Calculated properties

formula, system, method, remark, result
amorphous InGaZnO4 of low density (4.75 g/cm³), "Ga atom (bonded to 4 O; 3.32 Å from the defect) at interstitial H (charge +1; as a hydroxyl; nearest metals Ga at 2.4 Å, In at 2.6 Å, Zn at 2.8 Å, Ga at 3.2 Å and Zn at 3.3 Å)", r²SCAN, "not checked against measurements; a learned potential made the glass; without the cell's charged background, about 0.2 eV higher per unit of positive charge; with the core hole its sign may differ", "initial-state Ga 1s core-level shift (CLS) from the mean Ga binding energy in the defect-free film 0.35 eV; ΔEB(Ga 1s, initial state) with respect to the same site in the defect-free cell 0.37 eV"
"initially bare, fully dehydroxylated (siloxane-bridged) α-quartz SiO₂(0001) after loss of 1.4 O/nm² and uptake of 2 F per O lost", "reaction O(surface) + 2 HF(g) → 2 F(surface) + H2O(g), 1.44 nm² supercell", RPBE//r2SCAN+rVV10, not checked against measurements, mean ΔE_rxn from zero up to this coverage -1.71 eV; mean energy of reaction for raising the coverage from 0.7 per nm² to this value -1.64 eV